DFT results

With LAK on r2SCAN geometries, we obtain for a Zn atom (bonded to 4 O at 1.90 to 2.20 Å) in amorphous Ga-Zn oxide (Ga:Zn = 1:2) (defect-free, quenched sample 3) (remark: such values missed their lab check; a learned potential made the glass) a quadrupole coupling C_Q of ⁶⁷Zn of 21.7 MHz.

Calculations on a Zn atom (bonded to 4 O at 1.98 to 2.07 Å) in amorphous InZnO_x (In/Zn = 1/5) (quenched sample no. 6, free of defects) with r2SCAN with semicore states (remark: such values missed their lab check; a learned potential made the glass) yield a quadrupole coupling C_Q of ⁶⁷Zn of 21.3 MHz.